Calculated properties

B2GP-PLYP-D3(BJ)//ωB97X-D3(BJ) run on the gas-phase dissociative ionization e⁻ + Ga(SiMe3)Cl2 → GaCl2⁺ + SiMe3 + 2 e⁻ (remark: not checked against measurements) finished: thermochemical threshold energy at 0 K = 11.28 eV
RPBE//r²SCAN+rVV10 run on clean Si(001)-(2×1) surface, reaction C2H4(g) → C2H4* (addition to dangling bonds; one C atom bonds to each site) at neighbouring atoms of two dimers in one row (bare Si and bare Si), in-plane supercell area 2.36 nm² (remark: not checked against measurements; a state with two lone dangling bonds may have a lower, spin-polarized form) finished: reaction energy (from the separated reactants to the product) = -1.32 eV
rev-vdW-DF2 run on *SiHI → *SiH + *I on Mo3Si(110) (Si-terminated) (remark: this method missed its lab check) finished: activation barrier from the adsorbed reactant = 0.06 eV
r²SCAN-D4/SMD//B3LYP-D4 run on the aqueous cleavage of the Si-N bond of Si(NH2)3-NHSiF3 (a cluster model of silicon nitride) by OH⁻, 3 further explicit waters, etchant at 1 mol/L, associative path (remark: this method missed its lab check) finished: Gibbs energy of the reactant complex relative to the separated reactants (25 °C) = 13.5 kJ/mol, Gibbs energy of the first transition state relative to the separated reactants (Si-O forms and H transfer, 25 °C) = 61.8 kJ/mol, Gibbs energy of the intermediate relative to the separated reactants (adduct, 25 °C) = 26.1 kJ/mol, Gibbs energy of the second transition state relative to the separated reactants (Si-N breaks, 25 °C) = 47.9 kJ/mol, Gibbs energy of the product complex relative to the separated reactants (25 °C) = -23.9 kJ/mol
HSE06 run on near-interface oxygen vacancy in a-Al2O3/a-InGaZnO4, 1.5 Å into the amorphous InGaZnO4 from interface 1, total charge +2, reaction: H in the O vacancy + H on a nearby anion → the vacancy + H2 (remark: one path at one site in one model; the products have a lower arrangement; not checked against measurements) finished: reverse barrier = 0.08 eV, reaction energy (final less initial state) = 1.31 eV
PBE0-D3(BJ)//ωB97X-D3(BJ) run on the gas-phase dissociative ionization e⁻ + CF3CHF → CF3CF + H⁺ + 2 e⁻, parent molecule: 1,2,2,2-tetrafluoroethyl radical (remark: not checked against measurements) finished: thermochemical threshold energy at 0 K = 17.94 eV
r²SCAN-D4//ωB97X-D3(BJ) run on gas-phase protolysis Mo(CH2CHCH2)Cp(CO)2 + HI → MoCpI(CO)2 + CH3CHCH2 (remark: the same calculation in ωB97M-V missed its lab check on transition metals' reaction enthalpies) finished: reaction enthalpy at 298 K = 0.1 kJ/mol
r²SCAN on HSE06 geometries run on 4H-SiC in P63mc, Ni on Si's site, 4H polytype, charge -1, spin 3/2, on the hexagonal site of Si, about C3v symmetry, nucleus: C with 4 Si at 1.87 to 1.90 Å, 4.76 Å from the atom with the most spin, mean of 6 alike finished: net spin on the atom (in its Voronoi cell) = 0.023 electrons
LAK on r²SCAN geometries run on amorphous In-Zn-O with In:Zn = 1:1, O atom (bonded to 2 In and 2 Zn; 2.90 Å from the defect) (the higher in coupling of 2 such) at an O vacancy holding two H (charge 0; as two H on metals; the missing O was bonded to 4 In; nearest metals In at 2.1 Å, In at 2.1 Å, In at 2.3 Å, In at 2.5 Å and In at 3.5 Å) (remark: such values missed their lab check; a learned potential made the glass; includes a lasting rearrangement of the glass; the sign means little, as η is near 1) finished: quadrupole coupling C_Q of ¹⁷O = 3.32 MHz
CCSD(T)//ωB97X-D3(BJ) run on gas-phase bond fission of PCl2 yielding PCl + Cl (remark: not checked against measurements) finished: bond dissociation energy at 0 K = 3.23 eV
r²SCAN+rVV10//rev-vdW-DF2 run on breakdown of Si(CH3)(OH) already adsorbed on molybdenum (110) into SiCH3* and OH* (remark: the same calculation in rev-vdW-DF2 missed its lab check) finished: activation barrier from the adsorbed reactant = 0.25 eV
rev-vdW-DF2 run on Pt(CH2CHCH) adsorbed on Pt(111) finished: shortest bond from adsorbate Pt to surface Pt = 2.56 Å, shortest bond from adsorbate C to surface Pt = 2.10 Å, Pt-C bond length within the adsorbate = 1.96 Å, C-H bond length within the adsorbate = 1.10 Å, longest C-C bond length within the adsorbate = 1.47 Å
rev-vdW-DF2 run on reaction cyclo[CH(SiH3)CHCHCHCH]* → (Cp)* + SiH3* on Si/Ti-terminated C54-TiSi2(131) (axes a < b < c) (remark: this method missed its lab check) finished: activation barrier from the adsorbed reactant = 0.62 eV, energy of the transition state relative to the gas-phase reactant = -1.75 eV
harmonic transition-state theory on RPBE//rev-vdW-DF2 run on breakdown of Al(CH2CHCH2)(CH3)2 already adsorbed on Al/Co-terminated CoAl(110) into Al(CH3)2* and CH2CHCH2* (remark: a bond is so stretched that an adsorbate may be little more than its pieces; only an estimate, as no saddle converged) finished: log10 of the forward rate constant in s⁻¹ (200 °C) = 13.0, log10 of the forward rate constant in s⁻¹ (300 °C) = 13.1, log10 of the forward rate constant in s⁻¹ (400 °C) = 13.1
DD-RSH-CAM run on Aurivillius-phase SrBi2Ta2O9 in Cmc21, point defect In(Sr) (remark: this method missed its lab check) finished: highest stable charge = 1 e, lowest stable charge = -1 e
transition-state theory on r²SCAN+rVV10 with RPBE's prefactor run on single Pt adatom on the Ni(111) surface (remark: this method missed its lab check on barriers) finished: rate per path of hopping in the easiest direction (25 °C) = 1.7e+10 s⁻¹, rate per path of hopping in the easiest direction (100 °C) = 4.2e+10 s⁻¹